{"formula": "CaTiO3", "sg": "R-3", "case": "(10-11) surface, 4.4 Å film", "xc": "HSE06 hybrid DFT", "CBM depth below vacuum [eV]": 1.0}
{"formula": "(1 1 1)-oriented Sr2RuH6 surface", "sg": "Fm-3m", "case": "13.0 Å thick", "xc": "HSE06 hybrid DFT", "CBM depth below vacuum [eV]": 0.7}
{"formula": "(0 0 1)-oriented Ca2NbN3 surface", "sg": "C2/c", "case": "5.3 Å thick", "xc": "DFT-LDA", "CBM depth below vacuum [eV]": 1.4}
{"formula": "ZrTeHI", "sg": "R3m", "case": "two-dimensional crystal, 1 monolayer", "xc": "HSE06+D3(BJ)", "remark": "doubtful", "CBM depth below vacuum [eV]": 2.5}
{"formula": "CuInS2 (copper indium disulfide)", "sg": "Pnma", "case": "(0 1 0) surface, 9.5 Å thick", "xc": "HSE06 hybrid DFT", "CBM depth below vacuum [eV]": 4.4, "experimental value": "CuInS2 (chalcopyrite, I-42d): electron affinity = 4.04 eV"}
{"formula": "(1 0 0)-oriented LiSrBi surface", "sg": "Pnma", "case": "12.1 Å thick", "xc": "MVS", "CBM depth below vacuum [eV]": 2.7}
{"formula": "VNICl3", "sg": "P-1", "case": "two-dimensional crystal, 1 monolayer", "xc": "r²SCAN+rVV10", "CBM depth below vacuum [eV]": 5.4}
{"formula": "(11-20)-oriented MgCdSTe surface", "sg": "R3m", "case": "4.3 Å thick", "xc": "AM05", "CBM depth below vacuum [eV]": 2.9}
{"formula": "CsHSe", "case": "slab model of the (100) surface, ca. 10 Å thick, in the ordered crystal's own setting", "xc": "HSE06 hybrid DFT", "CBM depth below vacuum [eV]": 1.1}
{"formula": "(0 1 0)-oriented K2CdSbH surface", "sg": "P2_1/m", "case": "4.8 Å thick", "xc": "BLYP+D3", "CBM depth below vacuum [eV]": 0.6}
{"formula": "Zr2CoS4", "sg": "Cm", "case": "(010) surface, 7.2 Å film", "xc": "HSE06 hybrid DFT", "remark": "doubtful", "CBM depth below vacuum [eV]": 4.1}
{"formula": "ZrSnO4", "sg": "C2/c", "case": "(001) surface, 7.6 Å film", "xc": "HISS", "CBM depth below vacuum [eV]": 3.1}
{"formula": "InSiS3", "sg": "C2/m", "case": "sheet, 1 layer", "xc": "rev-vdW-DF2", "CBM depth below vacuum [eV]": 4.7}
{"formula": "Mg2Al2S2Se3", "sg": "P-3m1", "case": "two-dimensional crystal, 1 monolayer", "xc": "rMGGAC", "CBM depth below vacuum [eV]": 2.6}
{"formula": "ScOBr (scandium oxide bromide)", "sg": "Pmmn", "case": "two-dimensional crystal, number of layers: 3", "xc": "rVV10", "CBM depth below vacuum [eV]": 4.1}
{"formula": "(0 1 0)-oriented GaAlN2 surface", "sg": "Pna2_1", "case": "9.4 Å thick", "xc": "HSE06 hybrid DFT", "remark": "doubtful: the run may have ended in a false, metastable or unconverged electronic or spin state", "CBM depth below vacuum [eV]": 2.9}
{"formula": "(1 0 1)-oriented Cs2SnBr4I2 surface", "sg": "I4/mmm", "case": "12.8 Å thick", "xc": "HSE06 hybrid DFT", "CBM depth below vacuum [eV]": 4.4}
{"formula": "(1 1 0)-oriented rocksalt strontium monosulfide surface", "case": "8.4 Å thick", "xc": "MS2", "CBM depth below vacuum [eV]": 1.7}
{"formula": "(0 1 0)-oriented SrBiO2Cl surface", "sg": "P2_1/m", "case": "4.2 Å thick", "xc": "r²SCAN+D4", "CBM depth below vacuum [eV]": 2.4}
{"formula": "(0 1 0)-oriented Ga3NPAs surface", "sg": "Imm2", "case": "5.5 Å thick", "xc": "r2SCAN meta-GGA", "CBM depth below vacuum [eV]": 4.6}
{"formula": "Ga6Te4SeS", "case": "two-dimensional crystal", "xc": "HISS", "remark": "doubtful", "CBM depth below vacuum [eV]": 3.4}
{"formula": "(0 1 0)-oriented Rb2AgNbS4 surface", "sg": "Fddd", "case": "13.5 Å thick", "xc": "HSE06 hybrid DFT", "CBM depth below vacuum [eV]": 2.8}
{"formula": "SrGaSiH", "sg": "P3m1", "case": "(11-20) surface, 8.3 Å film", "xc": "DFT-LDA", "CBM depth below vacuum [eV]": 3.6}
{"formula": "Nb2W2O11", "sg": "R-3m", "case": "two-dimensional crystal, 1 monolayer", "xc": "EV93", "CBM depth below vacuum [eV]": 6.0}